Compound  Case  Method  Result
isolated neutral Xe–Ir atom pair  lowest electronic state found, spin-unrestricted  scalar-relativistic r2SCAN  expectation value of S² at a separation of 2.6 Å 3.76; expectation value of S² at a separation of 2.8 Å 3.76
isolated neutral Ne–Te atom pair  lowest electronic state found, spin-unrestricted  scalar-relativistic r2SCAN  expectation value of S² at a separation of 1.1 Å 0.00; expectation value of S² at a separation of 1.2 Å 0.00; expectation value of S² at a separation of 1.3 Å 0.00; expectation value of S² at a separation of 1.4 Å 0.00; expectation value of S² at a separation of 1.5 Å 0.00; expectation value of S² at a separation of 1.6 Å 0.00
isolated neutral Fe–Zr atom pair  lowest electronic state found, spin-unrestricted  scalar-relativistic r2SCAN  expectation value of S² at a separation of 0.25 Å 0.00; expectation value of S² at a separation of 0.3 Å 2.01; expectation value of S² at a separation of 0.35 Å 2.02; expectation value of S² at a separation of 0.4 Å 2.01; expectation value of S² at a separation of 0.45 Å 2.01; expectation value of S² at a separation of 0.5 Å 2.18
an isolated pair of neutral In and Cs atoms  lowest electronic state found, spin-unrestricted  scalar-relativistic r2SCAN  expectation value of S² at a separation of 2.4 Å 2.01; expectation value of S² at a separation of 2.6 Å 2.01; expectation value of S² at a separation of 2.8 Å 2.01; expectation value of S² at a separation of 3 Å 2.01
isolated neutral Br–Pb atom pair  lowest electronic state found, spin-unrestricted  scalar-relativistic r2SCAN  expectation value of S² at a separation of 1.4 Å 0.76; expectation value of S² at a separation of 1.5 Å 0.76; expectation value of S² at a separation of 1.6 Å 0.76; expectation value of S² at a separation of 1.8 Å 0.76; expectation value of S² at a separation of 2 Å 0.75; expectation value of S² at a separation of 2.2 Å 0.75
an isolated pair of neutral Ba and W atoms  lowest electronic state found, spin-unrestricted  scalar-relativistic r2SCAN  expectation value of S² at a separation of 2.6 Å 6.23
isolated neutral Br–Ag atom pair  lowest electronic state found, spin-unrestricted  scalar-relativistic r2SCAN  expectation value of S² at a separation of 0.7 Å 0.39; expectation value of S² at a separation of 0.8 Å 0.00; expectation value of S² at a separation of 0.9 Å 0.00; expectation value of S² at a separation of 1 Å 0.00; expectation value of S² at a separation of 1.1 Å 0.00; expectation value of S² at a separation of 1.2 Å 0.00
isolated neutral He–Se atom pair  lowest electronic state found, spin-unrestricted  scalar-relativistic r2SCAN  expectation value of S² at a separation of 0.3 Å 0.00; expectation value of S² at a separation of 0.35 Å 0.00; expectation value of S² at a separation of 0.4 Å 0.00; expectation value of S² at a separation of 0.45 Å 0.00; expectation value of S² at a separation of 0.5 Å 0.00; expectation value of S² at a separation of 0.6 Å 0.00
isolated neutral Be–La atom pair  lowest electronic state found, spin-unrestricted  scalar-relativistic r2SCAN  expectation value of S² at a separation of 0.125 Å 0.75; expectation value of S² at a separation of 0.15 Å 0.75; expectation value of S² at a separation of 0.2 Å 0.75; expectation value of S² at a separation of 0.25 Å 0.75; expectation value of S² at a separation of 0.3 Å 0.75; expectation value of S² at a separation of 0.35 Å 0.75
isolated neutral Al–Rb atom pair  lowest electronic state found, spin-unrestricted  scalar-relativistic r2SCAN  expectation value of S² at a separation of 0.2 Å 0.00; expectation value of S² at a separation of 0.25 Å 2.00; expectation value of S² at a separation of 0.3 Å 6.01; expectation value of S² at a separation of 0.35 Å 6.01; expectation value of S² at a separation of 0.4 Å 2.00; expectation value of S² at a separation of 0.45 Å 0.00
isolated neutral Ta–Au atom pair  lowest electronic state found, spin-unrestricted  scalar-relativistic r2SCAN  expectation value of S² at a separation of 1 Å 6.01; expectation value of S² at a separation of 1.1 Å 6.01; expectation value of S² at a separation of 1.2 Å 6.01; expectation value of S² at a separation of 1.3 Å 6.01; expectation value of S² at a separation of 1.4 Å 6.01; expectation value of S² at a separation of 1.5 Å 6.01
isolated neutral Si–Ca atom pair  lowest electronic state found, spin-unrestricted  scalar-relativistic r2SCAN  expectation value of S² at a separation of 0.45 Å 0.00; expectation value of S² at a separation of 0.5 Å 0.00; expectation value of S² at a separation of 0.6 Å 0.00; expectation value of S² at a separation of 0.7 Å 0.00; expectation value of S² at a separation of 0.8 Å 6.04; expectation value of S² at a separation of 0.9 Å 6.05
isolated neutral Mg–As atom pair  lowest electronic state found, spin-unrestricted  scalar-relativistic r2SCAN  expectation value of S² at a separation of 0.2 Å 3.75; expectation value of S² at a separation of 0.25 Å 0.75; expectation value of S² at a separation of 0.3 Å 0.75; expectation value of S² at a separation of 0.35 Å 0.75; expectation value of S² at a separation of 0.4 Å 0.76; expectation value of S² at a separation of 0.45 Å 0.76
isolated neutral Rb–Tc atom pair  lowest electronic state found, spin-unrestricted  scalar-relativistic r2SCAN  expectation value of S² at a separation of 2.4 Å 6.11; expectation value of S² at a separation of 2.6 Å 6.14; expectation value of S² at a separation of 2.8 Å 6.16
isolated neutral He–Lu atom pair  lowest electronic state found, spin-unrestricted  scalar-relativistic r2SCAN  expectation value of S² at a separation of 1.4 Å 0.87; expectation value of S² at a separation of 1.5 Å 0.88; expectation value of S² at a separation of 1.6 Å 0.89; expectation value of S² at a separation of 1.8 Å 0.90; expectation value of S² at a separation of 2 Å 0.91; expectation value of S² at a separation of 2.2 Å 0.91
isolated neutral Se–Ru atom pair  lowest electronic state found, spin-unrestricted  scalar-relativistic r2SCAN  expectation value of S² at a separation of 0.7 Å 2.01; expectation value of S² at a separation of 0.8 Å 2.01; expectation value of S² at a separation of 0.9 Å 2.01; expectation value of S² at a separation of 1 Å 2.09; expectation value of S² at a separation of 1.1 Å 2.01; expectation value of S² at a separation of 1.2 Å 2.01